First-principles data

SrCoGa6 (P4/mmm) / r2SCAN / real part of the relative permittivity at 633 nm 0.19 / Im(ε) at 633 nm 20
YbFeTeO6 (P-31c) / r2SCAN+U / E_f -2.06 eV atom⁻¹
monoclinic Cs2S6Sc2Zr (C2/m, no. 12) / r2SCAN+rVV10 shifted to the HSE06 gap / long-wavelength refractive index 2.32 / high-frequency dielectric constant 5.38 / refractive index at 589 nm 2.49 / optical anisotropy Δn in the long-wavelength limit 0.167 / birefringence (λ = 589 nm) 0.244 / E_onset (direct absorption, α = 1/μm) 3.21 eV
monoclinic MnNa2Se6Ti2 (C2/m, no. 12) / r2SCAN / magnetization 0.23 T